First-principles data

r²SCAN predicts that a (001)-oriented tetragonal PrRh2P2 surface (P4/nmm, tetragonal) (terminated by Pr over Rh and, on the other side, terminated by P over 2 Rh) has an average surface formation energy of 1.65 J/m^2 and an average of the principal surface stresses (mean of both faces, tension positive) of -0.8 N/m.